Calculated properties

## BiCuBa (space group P6$_{3}$/mmc)
r²SCAN+rVV10 results
B/G: 1.52
longitudinal wave velocity: 3.37 km/s
speed of sound (transverse waves): 2.00 km/s
mean sound speed: 2.21 km/s
T$_{Debye}$: 212 K
minimum lattice thermal conductivity κ$_{min}$: 0.42 W/m-K

## PS (space group P2$_{1}$/c)
r²SCAN+rVV10 results
B/G: 1.83
longitudinal wave velocity: 3.38 km/s
speed of sound (transverse waves): 1.90 km/s
mean sound speed: 2.11 km/s
T$_{Debye}$: 218 K
minimum lattice thermal conductivity κ$_{min}$: 0.48 W/m-K

## infinite-layer NiNdO$_{2}$
r²SCAN+U results
remark: metallic, and in good metals electrons carry most of the heat
B/G: 1.99
longitudinal wave velocity: 5.98 km/s
speed of sound (transverse waves): 3.28 km/s
mean sound speed: 3.66 km/s
T$_{Debye}$: 468 K
minimum lattice thermal conductivity κ$_{min}$: 1.3 W/m-K

## BiCdSb (space group P1)
r²SCAN+rVV10 results
remark: metallic, and in good metals electrons carry most of the heat
B/G: 4.03
longitudinal wave velocity: 2.59 km/s
speed of sound (transverse waves): 1.12 km/s
mean sound speed: 1.26 km/s
T$_{Debye}$: 122 K
minimum lattice thermal conductivity κ$_{min}$: 0.28 W/m-K

## MnMo$_{3}$B$_{3}$ (space group Cmcm)
r2SCAN meta-GGA results
remark: metallic, and in good metals electrons carry most of the heat
B/G: 1.55
longitudinal wave velocity: 7.87 km/s
speed of sound (transverse waves): 4.64 km/s
mean sound speed: 5.14 km/s
T$_{Debye}$: 700 K
minimum lattice thermal conductivity κ$_{min}$: 2.0 W/m-K

## MnLaBa$_{2}$Se$_{5}$ (space group Cmc2$_{1}$)
r²SCAN+rVV10 results
B/G: 2.37
longitudinal wave velocity: 3.43 km/s
speed of sound (transverse waves): 1.78 km/s
mean sound speed: 1.99 km/s
T$_{Debye}$: 191 K
minimum lattice thermal conductivity κ$_{min}$: 0.40 W/m-K

## PtPd$_{6}$Mg$_{2}$ (space group P4$_{2}$/mnm)
r2SCAN meta-GGA results
remark: metallic, and in good metals electrons carry most of the heat
B/G: 2.87
longitudinal wave velocity: 4.62 km/s
speed of sound (transverse waves): 2.25 km/s
mean sound speed: 2.53 km/s
T$_{Debye}$: 304 K
minimum lattice thermal conductivity κ$_{min}$: 0.83 W/m-K

## ScAuO$_{2}$ (space group R$\bar{3}$m)
r2SCAN meta-GGA results
B/G: 3.39
longitudinal wave velocity: 5.03 km/s
speed of sound (transverse waves): 2.32 km/s
mean sound speed: 2.61 km/s
T$_{Debye}$: 324 K
minimum lattice thermal conductivity κ$_{min}$: 0.93 W/m-K

## SnPt$_{6}$Te$_{2}$ (space group I4mm)
r2SCAN meta-GGA results
remark: metallic, and in good metals electrons carry most of the heat
B/G: 4.46
longitudinal wave velocity: 3.56 km/s
speed of sound (transverse waves): 1.48 km/s
mean sound speed: 1.67 km/s
T$_{Debye}$: 186 K
minimum lattice thermal conductivity κ$_{min}$: 0.51 W/m-K

## scheelite erbium orthovanadate
r2SCAN meta-GGA results
B/G: 2.44
longitudinal wave velocity: 6.13 km/s
speed of sound (transverse waves): 3.16 km/s
mean sound speed: 3.54 km/s
T$_{Debye}$: 467 K
minimum lattice thermal conductivity κ$_{min}$: 1.4 W/m-K

## Mg2Pd21P6 (space group Fm-3m)
r2SCAN meta-GGA results
remark: metallic, and in good metals electrons carry most of the heat
B/G: 3.82
longitudinal wave velocity: 4.89 km/s
speed of sound (transverse waves): 2.16 km/s
mean sound speed: 2.43 km/s
T$_{Debye}$: 294 K
minimum lattice thermal conductivity κ$_{min}$: 0.85 W/m-K

## NiKAsO$_{4}$ (space group R$\bar{3}$)
r²SCAN+U results
B/G: 2.21
longitudinal wave velocity: 5.39 km/s
speed of sound (transverse waves): 2.86 km/s
mean sound speed: 3.20 km/s
T$_{Debye}$: 389 K
minimum lattice thermal conductivity κ$_{min}$: 1.0 W/m-K

## Mg5TiZn6 (space group Cmmm)
r2SCAN meta-GGA results
remark: metallic, and in good metals electrons carry most of the heat
B/G: 2.05
longitudinal wave velocity: 4.85 km/s
speed of sound (transverse waves): 2.64 km/s
mean sound speed: 2.94 km/s
T$_{Debye}$: 342 K
minimum lattice thermal conductivity κ$_{min}$: 0.86 W/m-K

## BiRh$_{2}$Ti$_{2}$Sb (space group Pm)
r2SCAN meta-GGA results
B/G: 2.72
longitudinal wave velocity: 4.92 km/s
speed of sound (transverse waves): 2.44 km/s
mean sound speed: 2.74 km/s
T$_{Debye}$: 303 K
minimum lattice thermal conductivity κ$_{min}$: 0.75 W/m-K

## IrRhLaSi$_{2}$ (space group I$\bar{4}$m2)
r2SCAN meta-GGA results
remark: metallic, and in good metals electrons carry most of the heat
B/G: 1.48
longitudinal wave velocity: 5.42 km/s
speed of sound (transverse waves): 3.23 km/s
mean sound speed: 3.58 km/s
T$_{Debye}$: 409 K
minimum lattice thermal conductivity κ$_{min}$: 0.98 W/m-K

## ZnAgPS$_{4}$ (space group I$\bar{4}$)
r2SCAN meta-GGA results
B/G: 2.49
longitudinal wave velocity: 4.21 km/s
speed of sound (transverse waves): 2.15 km/s
mean sound speed: 2.41 km/s
T$_{Debye}$: 255 K
minimum lattice thermal conductivity κ$_{min}$: 0.60 W/m-K

## C$_{12}$H$_{16}$Cl$_{4}$N$_{2}$Pd (space group C2/m)
r²SCAN+rVV10 results
B/G: 3.19
longitudinal wave velocity: 3.31 km/s
speed of sound (transverse waves): 1.56 km/s
mean sound speed: 1.75 km/s
T$_{Debye}$: 233 K
minimum lattice thermal conductivity κ$_{min}$: 0.71 W/m-K

## NiSc$_{2}$Ge (space group P2$_{1}$/m)
r2SCAN meta-GGA results
remark: metallic, and in good metals electrons carry most of the heat
B/G: 1.79
longitudinal wave velocity: 5.84 km/s
speed of sound (transverse waves): 3.30 km/s
mean sound speed: 3.67 km/s
T$_{Debye}$: 419 K
minimum lattice thermal conductivity κ$_{min}$: 1.0 W/m-K

## Sn$_{5}$RhBa (space group P4/mmm)
r2SCAN meta-GGA results
remark: metallic, and in good metals electrons carry most of the heat
B/G: 1.73
longitudinal wave velocity: 3.77 km/s
speed of sound (transverse waves): 2.15 km/s
mean sound speed: 2.39 km/s
T$_{Debye}$: 240 K
minimum lattice thermal conductivity κ$_{min}$: 0.51 W/m-K

## Zn$_{4}$ScY$_{3}$ (space group R$\bar{3}$m)
r2SCAN meta-GGA results
remark: metallic, and in good metals electrons carry most of the heat
B/G: 1.72
longitudinal wave velocity: 4.70 km/s
speed of sound (transverse waves): 2.69 km/s
mean sound speed: 2.99 km/s
T$_{Debye}$: 319 K
minimum lattice thermal conductivity κ$_{min}$: 0.72 W/m-K

## Ga$_{2}$Ba$_{6}$O (space group P2$_{1}$/c)
r2SCAN meta-GGA results
remark: metallic, and in good metals electrons carry most of the heat
B/G: 1.79
longitudinal wave velocity: 2.63 km/s
speed of sound (transverse waves): 1.49 km/s
mean sound speed: 1.65 km/s
T$_{Debye}$: 146 K
minimum lattice thermal conductivity κ$_{min}$: 0.27 W/m-K

## V2O2F3 (space group P-1)
r²SCAN+U results
B/G: 1.83
longitudinal wave velocity: 6.87 km/s
speed of sound (transverse waves): 3.86 km/s
mean sound speed: 4.30 km/s
T$_{Debye}$: 579 K
minimum lattice thermal conductivity κ$_{min}$: 1.7 W/m-K

## Co8NiSi4B2 (space group I-42m)
r2SCAN meta-GGA results
remark: metallic, and in good metals electrons carry most of the heat
B/G: 2.03
longitudinal wave velocity: 7.20 km/s
speed of sound (transverse waves): 3.93 km/s
mean sound speed: 4.38 km/s
T$_{Debye}$: 605 K
minimum lattice thermal conductivity κ$_{min}$: 1.8 W/m-K

## In$_{2}$Ti$_{4}$C (space group I4$_{1}$/amd)
r2SCAN meta-GGA results
remark: metallic, and in good metals electrons carry most of the heat
B/G: 1.73
longitudinal wave velocity: 6.03 km/s
speed of sound (transverse waves): 3.44 km/s
mean sound speed: 3.83 km/s
T$_{Debye}$: 449 K
minimum lattice thermal conductivity κ$_{min}$: 1.1 W/m-K

## Sb4Te2Se (space group R-3m)
r²SCAN+rVV10 results
remark: metallic, and in good metals electrons carry most of the heat
B/G: 1.62
longitudinal wave velocity: 3.12 km/s
speed of sound (transverse waves): 1.82 km/s
mean sound speed: 2.01 km/s
T$_{Debye}$: 191 K
minimum lattice thermal conductivity κ$_{min}$: 0.38 W/m-K

## Ca2Mg(PO4)2·2H2O (space group P-1)
r2SCAN meta-GGA results
B/G: 1.69
longitudinal wave velocity: 7.29 km/s
speed of sound (transverse waves): 4.19 km/s
mean sound speed: 4.65 km/s
T$_{Debye}$: 649 K
minimum lattice thermal conductivity κ$_{min}$: 1.9 W/m-K

## BaZn (space group P63/mmc)
r²SCAN+rVV10 results
remark: metallic, and in good metals electrons carry most of the heat
B/G: 2.62
longitudinal wave velocity: 2.18 km/s
speed of sound (transverse waves): 1.10 km/s
mean sound speed: 1.23 km/s
T$_{Debye}$: 108 K
minimum lattice thermal conductivity κ$_{min}$: 0.21 W/m-K

## HfNiRhCu (space group Pmmm)
r2SCAN meta-GGA results
remark: metallic, and in good metals electrons carry most of the heat
B/G: 2.29
longitudinal wave velocity: 5.05 km/s
speed of sound (transverse waves): 2.65 km/s
mean sound speed: 2.97 km/s
T$_{Debye}$: 368 K
minimum lattice thermal conductivity κ$_{min}$: 1.0 W/m-K

## NaAsS$_{2}$ (space group P2$_{1}$/c)
r2SCAN meta-GGA results
B/G: 2.00
longitudinal wave velocity: 3.36 km/s
speed of sound (transverse waves): 1.84 km/s
mean sound speed: 2.05 km/s
T$_{Debye}$: 213 K
minimum lattice thermal conductivity κ$_{min}$: 0.48 W/m-K

## La$_{4}$PS$_{3}$ (space group Pm$\bar{3}$m)
r²SCAN+rVV10 results
remark: metallic, and in good metals electrons carry most of the heat
B/G: 1.81
longitudinal wave velocity: 5.20 km/s
speed of sound (transverse waves): 2.93 km/s
mean sound speed: 3.26 km/s
T$_{Debye}$: 329 K
minimum lattice thermal conductivity κ$_{min}$: 0.70 W/m-K

## Be$_{2}$RbF$_{5}$ (space group C2)
r2SCAN meta-GGA results
B/G: 1.36
longitudinal wave velocity: 3.72 km/s
speed of sound (transverse waves): 2.27 km/s
mean sound speed: 2.50 km/s
T$_{Debye}$: 309 K
minimum lattice thermal conductivity κ$_{min}$: 0.79 W/m-K

## GaPd$_{4}$La$_{2}$P$_{3}$ (space group P$\bar{4}$m2)
r2SCAN meta-GGA results
remark: metallic, and in good metals electrons carry most of the heat
B/G: 2.84
longitudinal wave velocity: 4.84 km/s
speed of sound (transverse waves): 2.37 km/s
mean sound speed: 2.66 km/s
T$_{Debye}$: 301 K
minimum lattice thermal conductivity κ$_{min}$: 0.77 W/m-K